Relaxed structures from a DFT study of Cl substituting for Si at the coincidence interface of tetragonal MoSi2(110) with O-terminated α-quartz SiO2(0001)

They can include metastable forms and reference structures, such as a clean host or a free molecule. Learned potentials proposed many of the starting structures, and made any amorphous part.

A slab (Mo47O84Si129, net moment 1.7 μB), relaxed in r2SCAN with the first 48 atoms held:
260
Lattice="13.5521 0 0 6.7438 11.755 0 0 0 35.76" pbc="T T F"
Si 11.735 5.017 15.068
Si 16.52 6.663 15.313
Si 7.005 3.799 15.428
Si 12.997 10.16 15.391
Si 10.858 0.272 15.528
Si 2.146 1.629 15.549
O 11.549 3.495 15.582
Si 7.978 8.313 15.636
O 16.354 5.294 16.173
O 13.618 8.91 16.209
O 2.365 0.235 16.319
O 11.591 6.006 16.345
O 16.378 7.924 16.29
O 7.434 2.557 16.372
O 6.739 5.064 16.422
O 17.234 10.795 16.534
O 12.468 11.173 16.567
O 11.331 1.356 16.683
O 1.94 2.75 16.739
O 8.478 7.139 16.692
O 7.2 9.367 16.652
Si 11.523 3.014 17.177
Si 16.282 5.297 17.862
Si 13.972 9.064 17.891
Si 16.12 10.508 17.946
Si 11.7 5.409 17.984
Si 7.162 2.565 18.054
Si 7.144 5.148 18.103
Si 9.457 6.569 18.131
Si 7.121 10.484 18.069
Si 11.685 10.558 18.084
Mo 9.457 11.721 18.245
Si 2.705 2.8 18.276
Mo 13.926 4.008 18.313
Mo 7.139 7.89 18.349
Mo 16.287 7.909 18.286
Mo 18.447 11.67 18.331
Mo 7.171 0.005 18.384
Mo 4.936 3.928 18.43
Mo 9.439 3.941 18.351
Si 13.987 6.564 18.393
Mo 11.673 7.933 18.424
Si 9.317 1.348 18.528
Si 4.974 1.372 18.454
Si 4.962 6.47 18.463
Si 9.544 9.224 18.472
Si 18.451 9.164 18.571
Si 13.327 1.708 18.715
O 4.012 2.947 6.504
O 4.98 1.693 6.686
O 5.43 7.739 6.85
O 13.775 0.627 6.862
O 8.919 5.316 6.886
O 11.01 8.503 6.966
O 15.112 11.375 7.11
O 15.075 5.347 7.189
O 7.625 11.172 7.708
Si 4.431 2.483 7.995
O 8.366 6.208 8.113
O 17.595 9.545 8.065
O 11.449 7.614 8.238
O 15.633 4.366 8.338
Si 5.094 8.266 8.332
Si 9.086 4.78 8.402
O 16.236 9.178 8.43
Si 13.545 0.549 8.46
Si 10.579 8.977 8.452
Si 15.377 10.637 8.485
Si 14.602 5.572 8.724
O 5.466 3.345 8.868
O 3.418 1.702 8.966
O 8.16 3.589 8.964
O 9.076 8.896 8.962
O 12.12 0.214 9.081
O 10.515 4.706 9.11
O 6.397 8.839 9.106
O 13.121 5.21 9.181
O 11.347 10.198 9.18
O 4.347 7.211 9.313
O 14.044 10.127 9.268
O 14.308 1.579 9.434
O 16.227 11.613 9.48
O 15.197 6.771 9.615
Si 6.766 3.547 9.795
Si 7.782 8.754 9.907
Si 11.768 5.091 10.046
Si 2.24 1.771 10.059
Si 12.687 10.221 10.106
Si 10.924 0.047 10.151
Si 16.658 7.014 10.31
O 6.63 4.956 10.573
O 7.83 7.36 10.728
O 6.849 2.322 10.84
O 2.299 3.207 10.78
O 11.477 6.48 10.829
O 10.852 1.415 11.003
O 7.867 9.996 10.951
O 12.665 11.579 10.992
O 2.451 0.575 11.136
O 11.971 3.874 11.102
O 3.409 5.646 11.134
O 12.578 8.934 11.083
O 17.998 10.536 11.125
O 16.549 8.271 11.334
Si 7.286 6.074 11.529
Si 6.497 1.089 11.807
Si 2.719 4.364 11.816
Si 12.038 7.62 11.831
Si 11.322 2.638 11.919
Si 8.499 11.105 11.93
Si 17.295 9.47 12.122
O 8.594 5.433 12.247
O 14.876 4.827 12.496
O 7.879 0.685 12.564
O 6.132 6.503 12.574
O 13.29 7.016 12.647
O 10 3.187 12.686
O 3.794 3.759 12.849
O 10.802 8.072 12.794
O 7.25 11.663 12.801
O 5.359 1.565 12.87
O 12.45 2.076 12.945
O 9.649 10.472 12.885
O 16.195 10.282 13.002
O 18.442 8.82 13.081
Si 9.336 4.509 13.334
Si 14.185 5.939 13.437
Si 15.328 11.481 13.645
Si 13.247 0.927 13.744
Si 4.566 2.671 13.743
Si 5.538 7.473 13.714
Si 10.364 9.306 13.743
O 10.549 5.352 14.017
O 15.357 6.734 14.196
O 8.23 4.088 14.431
O 13.206 5.149 14.446
O 11.714 9.812 14.478
O 14.146 10.862 14.54
O 12.171 0.049 14.614
O 9.581 0.608 14.608
O 4.424 6.691 14.581
O 6.829 7.839 14.638
O 14.325 1.654 14.709
O 3.458 1.942 14.671
O 5.636 3.469 14.653
O 9.279 8.84 14.87
Mo 1.567 1.972 20.506
Si 8.339 3.292 20.514
Si 12.815 3.396 20.531
Si 6.066 4.568 20.543
Si 10.572 4.593 20.458
Si 15.079 4.618 20.505
Si 10.583 7.221 20.543
Si 15.123 7.236 20.526
Si 8.28 8.501 20.546
Si 12.829 8.548 20.52
Si 8.317 11.127 20.502
Si 12.837 11.111 20.513
Si 17.316 11.126 20.498
Si 8.299 0.642 20.618
Si 3.797 0.655 20.556
Mo 6.054 1.976 20.627
Mo 10.6 1.961 20.599
Si 3.816 3.318 20.577
Mo 3.804 5.921 20.624
Mo 8.316 5.918 20.554
Mo 12.84 5.935 20.571
Si 6.076 7.205 20.587
Si 17.304 8.511 20.63
Mo 6.065 9.817 20.626
Mo 10.553 9.837 20.636
Mo 15.095 9.82 20.622
Si 12.839 0.566 20.678
Mo 2.671 0.044 22.836
Si 4.949 1.335 22.811
Si 9.48 1.345 22.813
Si 13.991 1.354 22.823
Si 2.667 2.641 22.805
Si 7.188 2.63 22.833
Si 11.711 2.647 22.834
Mo 4.932 3.942 22.849
Mo 9.455 3.946 22.805
Mo 13.973 3.938 22.802
Si 7.201 5.253 22.807
Si 11.711 5.262 22.798
Si 16.226 5.256 22.841
Si 4.917 6.545 22.824
Si 9.427 6.542 22.785
Si 13.954 6.564 22.784
Mo 11.696 7.87 22.822
Si 9.439 9.174 22.809
Si 13.968 9.182 22.799
Si 18.488 9.171 22.843
Si 11.7 10.482 22.838
Si 16.203 10.468 22.811
Mo 7.206 0.029 22.863
Mo 11.731 0.023 22.851
Mo 7.178 7.862 22.854
Mo 16.222 7.863 22.863
Si 7.177 10.462 22.851
Si 8.331 3.298 25.035
Mo 12.852 5.918 25.038
Si 3.788 0.659 25.072
Si 8.33 0.686 25.121
Si 12.834 0.69 25.091
Mo 1.556 1.996 25.075
Mo 6.051 1.976 25.11
Mo 10.598 1.992 25.075
Si 3.815 3.297 25.144
Si 6.042 4.569 25.107
Si 10.591 4.599 25.069
Si 15.088 4.604 25.088
Mo 3.796 5.89 25.097
Mo 8.322 5.889 25.078
Si 6.052 7.192 25.134
Si 10.587 7.214 25.055
Si 15.094 7.24 25.072
Si 8.309 8.481 25.093
Si 12.817 8.521 25.064
Si 17.37 8.522 25.121
Mo 6.037 9.81 25.125
Mo 10.557 9.825 25.064
Mo 15.085 9.838 25.099
Si 8.293 11.12 25.105
Si 12.833 11.141 25.147
Si 17.361 11.133 25.09
Si 12.812 3.314 25.172
Si 13.872 1.56 27.221
Mo 9.473 3.949 27.235
Mo 11.701 7.864 27.203
Mo 7.225 0.063 27.341
Mo 11.775 0.054 27.316
Si 4.887 1.173 27.339
Si 2.675 2.453 27.325
Si 7.257 2.647 27.263
Mo 14.005 4.033 27.298
Si 7.154 5.178 27.331
Si 9.518 6.579 27.324
Si 13.909 6.618 27.318
Mo 7.166 7.777 27.292
Mo 16.242 7.991 27.276
Si 9.48 9.133 27.32
Si 13.908 9.239 27.334
Si 16.242 10.643 27.294
Mo 9.329 11.723 27.288
Si 9.564 1.379 27.359
Mo 4.921 3.86 27.396
Si 11.784 5.276 27.362
Si 16.19 5.484 27.351
Si 4.905 6.514 27.449
Si 7.198 10.237 27.378
Si 11.604 10.419 27.362
Mo 18.437 9.158 27.649
Mo 11.646 2.753 27.994
Si 0.442 0.117 29.041
Si 2.57 3.937 29.046
Si 6.015 2.092 29.163
Si 8.503 5.604 29.241
Si 15.427 9.502 29.218
Si 10.385 4.107 29.589

A slab (Mo47O84Si129, net moment 1.7 μB), relaxed in r2SCAN with the first 48 atoms held:
260
Lattice="13.5521 0 0 6.7438 11.755 0 0 0 35.76" pbc="T T F"
Si 11.735 5.017 15.068
Si 16.52 6.663 15.313
Si 7.005 3.799 15.428
Si 12.997 10.16 15.391
Si 10.858 0.272 15.528
Si 2.146 1.629 15.549
O 11.549 3.495 15.582
Si 7.978 8.313 15.636
O 16.354 5.294 16.173
O 13.618 8.91 16.209
O 2.365 0.235 16.319
O 11.591 6.006 16.345
O 16.378 7.924 16.29
O 7.434 2.557 16.372
O 6.739 5.064 16.422
O 17.234 10.795 16.534
O 12.468 11.173 16.567
O 11.331 1.356 16.683
O 1.94 2.75 16.739
O 8.478 7.139 16.692
O 7.2 9.367 16.652
Si 11.523 3.014 17.177
Si 16.282 5.297 17.862
Si 13.972 9.064 17.891
Si 16.12 10.508 17.946
Si 11.7 5.409 17.984
Si 7.162 2.565 18.054
Si 7.144 5.148 18.103
Si 9.457 6.569 18.131
Si 7.121 10.484 18.069
Si 11.685 10.558 18.084
Mo 9.457 11.721 18.245
Si 2.705 2.8 18.276
Mo 13.926 4.008 18.313
Mo 7.139 7.89 18.349
Mo 16.287 7.909 18.286
Mo 18.447 11.67 18.331
Mo 7.171 0.005 18.384
Mo 4.936 3.928 18.43
Mo 9.439 3.941 18.351
Si 13.987 6.564 18.393
Mo 11.673 7.933 18.424
Si 9.317 1.348 18.528
Si 4.974 1.372 18.454
Si 4.962 6.47 18.463
Si 9.544 9.224 18.472
Si 18.451 9.164 18.571
Si 13.327 1.708 18.715
O 4.019 2.938 6.503
O 4.986 1.683 6.691
O 5.432 7.738 6.85
O 13.777 0.624 6.864
O 8.92 5.311 6.886
O 11.012 8.505 6.967
O 15.117 11.377 7.111
O 15.073 5.352 7.188
O 7.624 11.168 7.712
Si 4.433 2.477 7.997
O 8.366 6.204 8.111
O 17.594 9.543 8.065
O 11.45 7.614 8.239
O 15.632 4.367 8.333
Si 5.093 8.263 8.332
Si 9.085 4.776 8.403
O 16.234 9.175 8.428
Si 13.544 0.546 8.461
Si 10.577 8.975 8.453
Si 15.376 10.635 8.485
Si 14.601 5.572 8.723
O 5.465 3.342 8.871
O 3.415 1.7 8.965
O 8.159 3.585 8.964
O 9.074 8.891 8.959
O 12.118 0.213 9.079
O 10.514 4.703 9.112
O 6.394 8.836 9.109
O 13.12 5.208 9.18
O 11.343 10.196 9.184
O 4.344 7.207 9.31
O 14.04 10.125 9.264
O 14.306 1.577 9.437
O 16.225 11.608 9.485
O 15.195 6.768 9.618
Si 6.766 3.546 9.796
Si 7.781 8.754 9.907
Si 11.768 5.09 10.046
Si 2.238 1.772 10.06
Si 12.686 10.22 10.106
Si 10.923 0.046 10.152
Si 16.657 7.013 10.31
O 6.63 4.958 10.57
O 7.83 7.362 10.732
O 6.849 2.325 10.845
O 2.298 3.211 10.775
O 11.476 6.48 10.827
O 7.868 10 10.947
O 10.851 1.417 11
O 12.666 11.58 10.99
O 2.45 0.579 11.141
O 11.971 3.876 11.104
O 3.409 5.647 11.138
O 12.579 8.935 11.085
O 18 10.538 11.129
O 16.55 8.273 11.332
Si 7.287 6.073 11.529
Si 6.498 1.087 11.808
Si 2.72 4.363 11.815
Si 12.04 7.619 11.83
Si 11.323 2.637 11.919
Si 8.5 11.105 11.93
Si 17.297 9.47 12.123
O 8.595 5.429 12.245
O 14.879 4.822 12.501
O 7.882 0.682 12.562
O 6.133 6.499 12.576
O 13.293 7.011 12.642
O 10.003 3.185 12.689
O 3.799 3.753 12.843
O 10.805 8.069 12.797
O 7.252 11.658 12.806
O 5.362 1.559 12.874
O 12.453 2.072 12.941
O 9.651 10.468 12.881
O 16.197 10.279 13.005
O 18.444 8.817 13.079
Si 9.337 4.507 13.334
Si 14.187 5.937 13.437
Si 15.329 11.479 13.646
Si 13.248 0.924 13.744
Si 4.568 2.669 13.742
Si 5.539 7.471 13.715
Si 10.365 9.304 13.742
O 10.548 5.352 14.018
O 15.357 6.734 14.196
O 8.23 4.088 14.431
O 13.206 5.15 14.447
O 11.713 9.812 14.478
O 14.146 10.861 14.539
O 12.171 0.048 14.615
O 9.581 0.607 14.608
O 4.424 6.691 14.582
O 6.829 7.838 14.638
O 14.325 1.654 14.709
O 3.458 1.943 14.671
O 5.636 3.469 14.653
O 9.279 8.84 14.869
Mo 1.567 1.971 20.508
Si 8.337 3.291 20.511
Si 12.811 3.395 20.528
Si 6.068 4.568 20.539
Si 10.57 4.591 20.458
Si 15.075 4.617 20.503
Si 10.586 7.223 20.546
Si 15.121 7.238 20.523
Si 8.282 8.502 20.542
Si 12.828 8.548 20.523
Si 8.318 11.129 20.502
Si 12.837 11.111 20.516
Si 17.316 11.126 20.498
Si 8.297 0.642 20.62
Si 3.797 0.654 20.557
Mo 6.053 1.978 20.63
Mo 10.598 1.962 20.605
Si 3.817 3.317 20.575
Mo 3.803 5.921 20.621
Mo 8.32 5.917 20.556
Mo 12.838 5.934 20.571
Si 6.079 7.207 20.582
Si 17.303 8.514 20.627
Mo 6.064 9.821 20.627
Mo 10.554 9.838 20.637
Mo 15.094 9.82 20.631
Si 12.834 0.57 20.684
Mo 2.675 0.045 22.843
Si 4.952 1.333 22.815
Si 9.479 1.339 22.806
Si 13.991 1.352 22.829
Si 2.667 2.639 22.798
Si 7.19 2.631 22.839
Si 11.704 2.641 22.847
Mo 4.932 3.944 22.847
Mo 9.454 3.936 22.816
Mo 13.966 3.939 22.801
Si 7.204 5.253 22.803
Si 11.711 5.262 22.791
Si 16.226 5.256 22.825
Si 4.92 6.549 22.807
Si 9.428 6.547 22.782
Si 13.947 6.566 22.772
Mo 7.18 7.867 22.85
Mo 11.7 7.867 22.834
Si 9.446 9.175 22.811
Si 13.965 9.185 22.814
Si 18.488 9.18 22.837
Si 7.18 10.467 22.844
Si 11.702 10.478 22.845
Si 16.202 10.475 22.824
Mo 7.204 0.035 22.869
Mo 11.725 0.029 22.866
Mo 16.225 7.862 22.861
Si 10.549 4.597 25.034
Si 15.065 4.595 25.048
Si 3.791 0.654 25.084
Si 8.328 0.68 25.143
Si 12.835 0.688 25.102
Mo 1.556 2.003 25.072
Mo 6.053 1.972 25.122
Mo 10.606 1.998 25.137
Si 3.821 3.29 25.126
Si 8.324 3.291 25.072
Si 6.04 4.573 25.104
Mo 3.794 5.895 25.08
Mo 8.317 5.887 25.066
Mo 12.847 5.914 25.061
Si 6.072 7.202 25.093
Si 10.587 7.219 25.076
Si 15.11 7.248 25.054
Si 8.323 8.49 25.09
Si 12.822 8.527 25.111
Si 17.355 8.524 25.102
Mo 6.038 9.819 25.115
Mo 10.562 9.817 25.076
Mo 15.079 9.843 25.083
Si 8.302 11.125 25.104
Si 12.831 11.139 25.146
Si 12.821 3.297 25.175
Si 17.333 11.123 25.154
Mo 9.474 3.95 27.242
Si 11.634 5.235 27.185
Si 16.159 5.365 27.217
Mo 7.194 0.062 27.347
Si 13.964 1.534 27.252
Si 2.712 2.493 27.345
Si 7.209 2.694 27.323
Mo 13.945 4.067 27.333
Si 7.16 5.195 27.325
Si 5 6.525 27.33
Si 13.994 6.687 27.281
Mo 7.195 7.772 27.256
Mo 11.733 7.811 27.285
Mo 16.291 7.89 27.264
Mo 9.337 11.736 27.291
Mo 11.769 0.06 27.351
Si 4.865 1.23 27.363
Mo 4.89 3.911 27.366
Si 9.493 6.583 27.351
Si 9.514 9.13 27.36
Si 14.009 9.226 27.378
Si 7.255 10.237 27.358
Si 11.636 10.41 27.367
Si 9.489 1.348 27.468
Mo 18.453 9.218 27.511
Si 16.164 10.506 27.482
Mo 11.68 2.653 27.704
Si 0.366 0.079 29.072
Si 2.521 3.994 29.131
Si 12.79 5.797 29.148
Si 6.152 1.829 29.203
Si 8.339 5.847 29.219
Si 3.654 6.094 29.282
